Task: estimate the optB88-vdW//r2SCAN+rVV10 result for the reaction Si-H* + MoCl5 → Si-Cl* + MoHCl4 at a full inhibitor layer of (dimethylamino)trimethylsilane (bound by SiMe3(NMe2) + H* → SiC3H9* + C2H7N; 3.4 per nm²), less one molecule per cell, on Si(100)-(2×1):OH,H (one pair per dimer, OH confined to one side of the dimer row) (1.18 nm² of surface per supercell) (remark: not checked against measurements; an electron may have moved between the precursor and the surface; an unconfirmed saddle).
Answer: activation barrier (from the adsorbed state) 1.54 eV

Task: estimate the optB88-vdW//r2SCAN+rVV10 result for the reaction Ru(C6H6)(chd) → Ru(chd)* + C6H6* (Ru(C6H6)(chd) = (benzene)(1,3-cyclohexadiene)ruthenium) on clean Cu(111) surface (0.88 nm² of surface per supercell) (remark: r2SCAN+rVV10 missed its lab check on barriers; from a constrained structure, not a true saddle).
Answer: activation barrier (from the adsorbed state) 1.65 eV and transition-state energy (relative to the separated reactants) 0.84 eV

Q: What does optB88-vdW//r2SCAN+rVV10 give for the reaction Ru(chd)(CO)2* + H2 → RuH(CO)2(chd·H)* (and then RuC8H10O2 leaves to the gas) on amorphous Al2O3 with 7.2 OH per nm², carrying the product of Ru(chd)(CO)3 → Ru(chd)(CO)2* + CO (1.11 nm² cell) (remark: not checked against measurements; one patch of a glass that a learned potential made; the saddle covers only part of the step; the saddle may be that of another motion; the slab has a lower form)?
A: The activation barrier (from the adsorbed state) is 0.78 eV and the transition-state energy (relative to the separated reactants) is 0.65 eV.

Q: What does r2SCAN+rVV10 give for the reaction O-H* + Ru(C6H6)(chd) → O-Ru(chd)(C6H6·H)* (Ru(C6H6)(chd) = (benzene)(1,3-cyclohexadiene)ruthenium) on OH/NH-covered β-Si3N4(0001), with 6.0 OH nm⁻² and 6.0 NH nm⁻² (1.50 nm² of surface per supercell) (remark: this method missed its lab check on barriers; a lower path may exist; the slab has a lower form)?
A: The activation barrier (from the adsorbed state) is 1.57 eV and the transition-state energy (relative to the separated reactants) is 0.80 eV.

Q: What does optB88-vdW//r2SCAN+rVV10 give for the reaction Ru(tmm)(CO)3 → Ru(tmm)(CO)2* + CO (Ru(tmm)(CO)3 = tricarbonyl(trimethylenemethane)ruthenium) on OCH3-functionalized α-cristobalite SiO2(101) (4.9 groups nm⁻²) (1.63 nm² of surface per supercell) (remark: r2SCAN+rVV10 missed its lab check on barriers)?
A: The activation barrier (from the adsorbed state) is 1.75 eV and the transition-state energy (relative to the separated reactants) is 1.09 eV.

Q: What does optB88-vdW//r2SCAN+rVV10 give for the reaction MoOCl4 → MoOCl3* + Cl* on HfO2(-111) (monoclinic, hydroxylated, terminal OH 2.3/nm², bridging OH 2.3/nm²) (1.31 nm² of surface per supercell) (remark: r2SCAN+rVV10 missed its lab check on barriers; a higher saddle may lie on the way; a lower path may exist; includes a surface proton's move; other bonds change too; the adsorbed molecule has a nearly broken bond)?
A: The activation barrier (from the adsorbed state) is 0.51 eV.

Task: estimate the rev-vdW-DF2//r2SCAN+rVV10 result for the reaction Mo(MeCp)(CO)(NO)* + H2 → MoH(CO)(NO)* + MeCpH on AlN(0001), with NH2 on three in four of the top Al atoms and NH3 on the rest, carrying the product of Mo(MeCp)(CO)2(NO) → Mo(MeCp)(CO)(NO)* + CO (1.00 nm² of surface per supercell) (remark: not checked against measurements; the adsorbed and transition states count from slightly different forms of the surface; the polar slab has an unscreened field; the reference surface relaxed to a lower form).
Answer: activation barrier (from the adsorbed state) 1.46 eV

Q: What does rev-vdW-DF2//r2SCAN+rVV10 give for the reaction Mo(CO)6 → Mo(CO)5* + CO* at a full inhibitor layer of pyridine (bound by pyridine → C5H4N* + ½ H2; 4.5 per nm²) on clean TiN(100) (1.78 nm² of surface per supercell) (remark: not checked against measurements; from a constrained structure, not a true saddle; its electronic state is in doubt; the inhibitors move aside, over an unknown barrier)?
A: The activation barrier (from the adsorbed state) is 4.54 eV.

Task: estimate the r2SCAN+rVV10 result for the reaction C4H10O3P* + H2 → BuPO3H2 + H* at a full inhibitor layer of butylphosphonic acid (bound by BuPO3H2 + OH* → PC4H10O3* + H2O; 1.4 per nm²) on amorphous WO3 with an OH density of 4.1 nm⁻², as a model of native W oxide (1.46 nm² of surface per supercell) (remark: this method missed its lab check on layers' densities and losses; a lower path may exist; one patch of a glass that a learned potential made).
Answer: activation barrier (from the adsorbed state) 2.20 eV and transition-state energy (relative to the separated reactants) 2.11 eV

Task: estimate the optB88-vdW//r2SCAN+rVV10 result for the reaction RuO4 → RuO4* (between the inhibitors) at a full inhibitor layer of butanoic acid (bound by nPrCOOH → C4H7O2* + ½ H2; 6.3 per nm²) on clean Ru(0001) surface (1.57 nm² of surface per supercell) (remark: not checked against measurements; the adsorbed precursor is ionized, so this holds only at about one per cell; the inhibitors move aside, over an unknown barrier; the top may be a constrained point on the way into the layer).
Answer: activation barrier (from the adsorbed state) 2.58 eV

Task: estimate the rev-vdW-DF2//r2SCAN+rVV10 result for the reaction C8H20NSi* → CH2* + C7H18NSi* at a full inhibitor layer of butyl(dimethylamino)dimethylsilane (bound by SiMe2(nBu)(NMe2) → SiC8H20N* + ½ H2; 2.0 per nm²) on clean W(110) surface (1.48 nm² of surface per supercell) (remark: r2SCAN+rVV10 missed its lab check on layers' densities and losses).
Answer: activation barrier 0.15 eV

Q: What does optB88-vdW//r2SCAN+rVV10 give for the reaction Si-H* + Hf(OtBu)4 → Si-OtBu* + HfH(OtBu)3 (Hf(OtBu)4 = tetrakis(tert-butoxo)hafnium) on hydrogen-terminated 4H-SiC(0001) surface with one H bonded to each topmost Si (1.56 nm² of surface per supercell) (remark: r2SCAN+rVV10 missed its lab check on barriers; a lower path may exist; on the hexagonally stacked one of this polytype's two terraces)?
A: The activation barrier (from the adsorbed state) is 2.88 eV and the transition-state energy (relative to the separated reactants) is 1.91 eV.

Task: estimate the r2SCAN+rVV10 result for the reaction C4H10O3P* + H2O → BuPO3H2 + OH* at a full inhibitor layer of butylphosphonic acid (bound by BuPO3H2 → PC4H10O3* + ½ H2; 5.2 per nm²) on bare TaN(100), cubic phase, distorted (1.54 nm² of surface per supercell) (remark: this method missed its lab check on layers' densities and losses; the ideal slab's distortion is peculiar to this cell; the reference surface relaxed to a lower form).
Answer: activation barrier (from the adsorbed state) 0.29 eV and transition-state energy (relative to the separated reactants) 0.14 eV

Task: estimate the HSE06-D3(BJ)//r2SCAN+rVV10 result for the reaction MoCl5 → MoCl4* + Cl* at a full inhibitor layer of bis(dimethylamino)dimethylsilane (bound by SiMe2(NMe2)2 + H* → SiC4H12N* + C2H7N; 2.0 per nm²) on amorphous MoO3 with 4.1 × 10¹⁴ OH/cm² (model of Mo native oxide) (1.46 nm² of surface per supercell) (remark: not checked against measurements; a structure isn't fully relaxed; an unconfirmed saddle; its electronic state is in doubt; one patch of a glass that a learned potential made).
Answer: activation barrier (from the adsorbed state) 0.39 eV

Task: estimate the rev-vdW-DF2//r2SCAN+rVV10 result for the reaction Ru(CO)3(chd·H)* + H2 → RuH(CO)3* + chd·H2 on amorphous TiO2 with 4.1 OH per nm², carrying the product of O-H* + Ru(chd)(CO)3 → O-Ru(CO)3(chd·H)* (1.46 nm² of surface per supercell) (remark: not checked against measurements; one patch of a glass that a learned potential made).
Answer: activation barrier (from the adsorbed state) 1.15 eV, transition-state energy (relative to the separated reactants) 1.05 eV, reaction energy (from the separated reactants to the adsorbed products) 0.32 eV, reaction energy (from the separated reactants to the separated products) 0.98 eV, reaction energy (from the separated reactants to the separated products, with the surface annealed) 0.33 eV and desorption energy of the gaseous product 0.66 eV

Q: What does rev-vdW-DF2//r2SCAN+rVV10 give for the reaction C2H5O* → C2H4O + H* at a full inhibitor layer of ethanol (bound by EtOH + OH* → C2H5O* + H2O; 5.7 per nm²) on native cobalt oxide, modelled as wurtzite CoO(0001) with 5.7 bridging OH/nm² (1.40 nm² of surface per supercell) (remark: r2SCAN+rVV10 missed its lab check on layers' densities and losses; an unconfirmed saddle; the saddle may be that of another motion; this method nearly closes the oxide's gap)?
A: The activation barrier is 1.08 eV.